Calculated properties

| Compound | Case | Theory | Remark | Result |
|---|---|---|---|---|
| reaction Si(CH3)2(N(C(CH3)(NCH3))(CH3))* → Me-amd* + Si(CH3)2* on Ni(111) | Me-amd: N,N'-dimethylacetamidinate | r2SCAN+rVV10//rev-vdW-DF2 | not checked against measurements | reaction energy at infinite separation of the adsorbed species -0.05 eV |
| otherwise clean Si(001)-2×1, with one P atom just under the site | reaction SiH2Cl* → SiHCl* + H* (decomposition of an adsorbed fragment; the group's H moves to a surface Si atom that is three or more bonds from its site, and its Si atom bonds to a surface Si atom that is two bonds from its site) at the two atoms of one dimer (Si-SiH2Cl and Si-Cl), 2.36 nm² cell | r2SCAN+rVV10 | not checked against measurements; a bare dimer is flat rather than buckled in some state; its electronic state is in doubt | energy change of the reaction -0.51 eV; energy of reaction to the product, lowest-energy site found -1.13 eV |
| decomposition of surface-bound CH3CHC(O)CCHC to surface-bound CH2CHC(O)CCHC and hydrogen adatom on Mo(110) | - | RPBE//rev-vdW-DF2 | not checked against measurements | reaction energy at infinite separation of the adsorbed species -0.31 eV |
| reaction CoCl* + H* → Co* + HCl* on Co/Si-terminated CoSi(100) | - | r2SCAN+rVV10//rev-vdW-DF2 | this method puts whole depositions too far uphill; the energy of spin polarization is rev-vdW-DF2's; the slab's lower magnetic state isn't used | reaction energy at infinite separation of the adsorbed species 1.90 eV |
| the reaction IrCl3* + B* → IrCl2* + BCl* on Ir(111) | - | r2SCAN+rVV10//rev-vdW-DF2 | this method puts whole depositions too far uphill; a bond is so stretched that an adsorbate may be little more than its pieces | reaction energy at infinite separation of the adsorbed species -0.80 eV |
| dissociation of adsorbed cyclo[CH$_{2}$CH$_{2}$CH$_{2}$CH$_{2}$CH$_{2}$CH] into cyclo[CH$_{2}$CH$_{2}$CH$_{2}$CH$_{2}$CHCH]* and H* on Rh(211) | - | RPBE//rev-vdW-DF2 | not checked against measurements | reaction energy at infinite separation of the adsorbed species -0.38 eV |
| the reaction CH2CH* → CH2* + CH* on Si-terminated tetragonal MoSi2(112) | - | optB88-vdW//rev-vdW-DF2 | not checked against measurements; the surface itself rearranges | reaction energy at infinite separation of the adsorbed species -0.30 eV |
| amorphous SiO$_{2}$ with 4.1×10¹⁴ OH/cm² | reaction O-H* + HfCl4 → O-HfCl3* + HCl at a full inhibitor layer of butanoic acid (bound by nPrCOOH + OH* → C4H7O2* + H2O; 3.4 per nm²), 1.45 nm² surface unit cell | rev-vdW-DF2//r2SCAN+rVV10 | not checked against measurements; one patch of a glass that a learned potential made; the slab has a lower form | reaction energy with the products still adsorbed, referenced to the separated reactants -0.45 eV; overall reaction energy, separated reactants to separated products 0.17 eV |
| non-crystalline Si$_{3}$N$_{4}$ with 4.3 surface NH$_{2}$ and 4.3 surface NH per square nanometer | reaction aniline → NHPh* + H* (by N-H scission, opening one of the surface's Si-N bonds), 1.16 nm² surface unit cell | ωB97M-V//r2SCAN+rVV10 | not checked against measurements; its edge-sharing tetrahedra may be unusually reactive; one patch of a glass that a learned potential made; the slab has a lower form | reaction energy with the products still adsorbed, referenced to the separated reactants -0.74 eV |
| SiH$_{2}$Cl$_{2}$(ads) → SiH$_{2}$Cl(ads) + Cl(ads) on TiSi$_{2}$(111) (C54 phase, Si termination, Br precoverage 8.8 nm⁻²) | 1.36 nm² surface supercell | optB88-vdW//rev-vdW-DF2 | not checked against measurements; the surface itself rearranges; the layer rearranges into a lower form than its reference; an adsorbed state may be short-lived; the layer has a lower arrangement that the search missed; the search may have missed a lower arrangement of the layer; may include a further rebuilding of the surface; the layer is metastable | reaction energy at infinite separation of the adsorbed species 0.48 eV |
| the reaction Al(C2H5)3F* + TiF3* → Al(C2H5)2F* + Ti(C2H5)F3* on Al-terminated γ-TiAl(110) | - | optB88-vdW//rev-vdW-DF2 | this method puts whole depositions too far uphill | reaction energy at infinite separation of the adsorbed species -0.82 eV |
| amorphous Al$_{2}$O$_{3}$ with 7.2×10¹⁴ OH/cm² | reaction C2H5S* + H2 → EtSH + H* at a full inhibitor layer of ethanethiol (bound by EtSH + OH* → C2H5S* + H2O; 4.5 per nm²), 1.11 nm² surface unit cell | r2SCAN+rVV10 | this method missed its lab check on layers' densities and losses; one patch of a glass that a learned potential made; the slab has a lower form | reaction energy with the products still adsorbed, referenced to the separated reactants 0.62 eV; overall reaction energy, separated reactants to separated products 1.36 eV; by-product desorption energy 0.73 eV |
| CHC(C)C(CH$_{3}$)CO* dissociation into CCC(CH$_{3}$)CO* and CH* on Ru(10-15) | - | rev-vdW-DF2 | not checked against measurements | reaction energy at infinite separation of the adsorbed species -0.32 eV |
| N(CH$_{3}$)$_{2}$ group transfer from adsorbed Al(N(CH$_{3}$)$_{2}$)F$_{2}$ to the Al-terminated Al$_{3}$Ta(110) surface leaving adsorbed AlF$_{2}$ | - | RPBE//rev-vdW-DF2 | this method puts whole depositions too far uphill | reaction energy at infinite separation of the adsorbed species 0.65 eV |
| cleavage of hydrogen from surface-bound CH$_{3}$NCCH$_{2}$, with CH$_{2}$CNCH$_{2}$ and H both staying adsorbed, on RuAl(100) terminated by aluminum | - | rev-vdW-DF2 | not checked against measurements | reaction energy at infinite separation of the adsorbed species 0.21 eV |
| CH$_{3}$CH$_{2}$CH$_{2}$* dissociation into CH$_{3}$CH$_{2}$CH* + H* on ScSi(010) (Sc/Si termination, c < a < b setting) | - | r2SCAN+rVV10//rev-vdW-DF2 | not checked against measurements; the program warned about an electronic state | reaction energy at infinite separation of the adsorbed species 0.84 eV |